Computed values

CdNi7C32O32 (R3) (gap: G0W0) was studied in G₀W₀@r2SCAN, where its calculated G0W0 direct quasiparticle gap equals 4.32 eV.